* LiSrMgGaSe4 (No. 82): r²SCAN incompressibility 39 GPa
* RbNaIn2Te4 (No. 124): r²SCAN+rVV10 incompressibility 22 GPa
* Tl3InZr2O10 (No. 11): r²SCAN incompressibility 146 GPa
* BiNiO4 (No. 109): r²SCAN incompressibility 151 GPa
* YTeCl (No. 62): r²SCAN incompressibility 39 GPa
* PtGe2 (No. 58): r²SCAN incompressibility 126 GPa
* Nb5Se8 (No. 194): r²SCAN+rVV10 incompressibility 82 GPa
* Na2ScIO6 (No. 148): r²SCAN incompressibility 131 GPa
* distorted perovskite SrHfS3: r²SCAN incompressibility 79 GPa
* W2Pt (No. 129): LDA incompressibility 333 GPa
* AgCu3I4 (No. 215): r²SCAN incompressibility 39 GPa
* SrLaBiTe (No. 123): r²SCAN+rVV10 incompressibility 45 GPa